First-principles data

r2SCAN on HSE06 geometries run on rutile SnO2, Ca_Sn, charge -1, spin 1/2, about Cs symmetry, nucleus: Sn with 6 O at 1.99 to 2.08 Å, 4.77 Å from the atom with the most spin (remark: the isotropic part lacks core polarization) finished: isotropic ¹¹⁹Sn hyperfine coupling constant A_iso = 23.3 MHz, A_dip(¹¹⁹Sn) (A∥ = A_iso + 2A_dip) = 0.34 MHz